Task: estimate the PBEsol on r²SCAN+rVV10 geometries result for Sc in place of Al paired with a vacancy of N at the 180° domain wall on (21-30) in wurtzite AlN (an IDB* with a kink every 2½ cells, whose step moves those kinks, charge +1, defect at (0.333, 0.667, 0) and (0.667, 0.333, 0) of the non-polar parent's cell, one defect per 82 Å² of wall) (remark: not checked against measurements; uncorrected for its images' field, which can attract the wall).
Answer: defect-to-DW binding energy (positive means attraction) 0.364 eV and abs(E_domain 1 − E_domain 2) of the defect 0.000 eV

Q: What does r²SCAN on r²SCAN+rVV10 geometries give for a vacant O site at the 180° domain wall lying in the (010) plane of the polar o-phase (Pca2₁) of HfO2 (3-coordinate O site, defect at (0.25, 0.75, 0.25) of the nonpolar prototype cell, charge state 0, one per 53 Å² of a wall that preserves the tetragonal pattern and polar-layer registry) (remark: not checked against measurements)?
A: The defect-to-DW binding energy (positive means attraction) is 0.070 eV and the abs(E_domain 1 − E_domain 2) of the defect is 0.000 eV.

Q: What does r²SCAN+rVV10 give for a vacant O site at the 180° domain wall lying in the (100) plane of the polar o-phase (Pca2₁) of Hf0.5Zr0.5O2 (tetragonal pattern preserved, polar layers aligned, layered cation ordering along c, charge state +2, defect at (0.25, 0.25, 0.25) in the nonpolar parent cell, 4-fold coordinated O site, one defect per 51 Å² of wall area) (remark: not checked against measurements; the periodic cell distorts the wall's potential step; the wall slides freely from some places; the fixed cell favours places midway through a step; uncorrected for its images' field, which can attract the wall)?
A: The defect-to-DW binding energy (positive means attraction) is 0.549 eV.